Formula, Space group, Case, Theory, Remark, Result, experimental value
σ-Ta2Al, P42/mnm, at 600 K, r2SCAN, -, median free path of the heat carriers 57 nm; thermal-conductivity-weighted median phonon group velocity 2.4 km s⁻¹; κ-weighted median phonon relaxation time 24 ps, -
CaAgInF₆, P4₂nm, -, r2SCAN, -, E_hull 37 meV/atom; crystal binding energy relative to isolated atoms 4.30 eV atom⁻¹; mass per unit volume 4.39 g/cm3, -
Ir2S3, Pbcn, -, r2SCAN, without LO-TO splitting, top zone-centre optical mode 471 cm⁻¹, -
BaAl₂P₂, P2₁/c, at a temperature of 300 K, r2SCAN, -, frequency below which phonons contribute 50% of κL in 100 nm grains 47 cm⁻¹; frequency below which phonons contribute 90% of κL in 100 nm grains 188 cm⁻¹, -
CaAl2S4, Fddd, at 300 K, r2SCAN, -, cubic force at classical thermal amplitudes (% of harmonic) 16; Γ_4ph as a percentage of Γ_total for heat-carrying phonons 7; off-diagonal contribution to lattice thermal conductivity in percent 22, -
samarium triformate (Sm(HCO₂)₃), R3m, -, r2SCAN, -, "single-axis rms displacement u_rms (Sm, 298 K) 0.073 Å; single-axis rms displacement u_rms (H, 298 K) 0.203 Å; single-axis rms displacement u_rms (C, 298 K) 0.104 Å; single-axis rms displacement u_rms (O, 298 K) 0.111 Å", -
Sr2GeSe4, Ama2, -, r2SCAN+rVV10, without LO-TO splitting, top zone-centre optical mode 286 cm⁻¹, -
BaPt₄As₆, C2/c, hole carriers, HSE06 + SOC, -, thermoelectric power at 600 K and a carrier density of 1e+18 cm⁻³ 567 uV/K; thermoelectric power at 600 K and a carrier density of 1e+19 cm⁻³ 385 uV/K; thermoelectric power at 600 K and a carrier density of 1e+20 cm⁻³ 207 uV/K; thermoelectric power at 600 K and a carrier density of 1e+21 cm⁻³ 65 uV/K, -
BaY₂Te₄, Pnma, at a temperature of 300 K, r2SCAN+rVV10, -, κL along a 1.2 W m⁻¹ K⁻¹; lattice thermal conductivity κl in the b direction 2.8 W m⁻¹ K⁻¹; κ_lat (c axis) 1.4 W m⁻¹ K⁻¹, -
rhombohedral barium titanium oxide, R3m, -, r2SCAN, -, orientation-averaged linear expansion coefficient α(300 K) 9.9 10⁻⁶/K; average linear CTE (300–1000 K) 10.3 10⁻⁶/K; coefficient of thermal expansion at 300 K in the full quasiharmonic approximation 10.8 10⁻⁶/K; average Gruneisen parameter at 300 K 1.31; thermal pressure coefficient at 300 K 3.3 MPa/K; ΔVZP/V_static 0.39 % of volume, "BaTiO3 (P4mm): linear thermal expansion coefficient = 10 10⁻⁶/K (ceramic, 273 to 1273 K); BaTiO3 (tetragonal perovskite, P4mm): Grüneisen parameter = 1 (293 K)"
CoAsO4, I41md, at 300 K, r2SCAN+U, -, frequency at 50% cumulative lattice thermal conductivity 128 cm⁻¹; frequency at 90% cumulative lattice thermal conductivity 280 cm⁻¹, -
KSrNb₂O₆F, Immm, hole carriers, HSE06 + SOC, -, thermoelectric power at 300 K and a carrier density of 1e+18 cm⁻³ 590 uV/K; thermoelectric power at 300 K and a carrier density of 1e+19 cm⁻³ 392 uV/K; thermoelectric power at 300 K and a carrier density of 1e+20 cm⁻³ 201 uV/K; thermoelectric power at 300 K and a carrier density of 1e+21 cm⁻³ 52 uV/K, -